DFT results

amorphous InGaZnO4 generated with a cooling rate of 270 K/ps, O atom (bonded to 4 Zn at 1.89 to 2.10 Å), non-defective cell, melt-quench realization 6; r2SCAN (remark: such values missed their lab check; a learned potential made the glass); oxygen-17 quadrupolar coupling C_Q: -1.60 MHz; EFG asymmetry parameter η: 0.61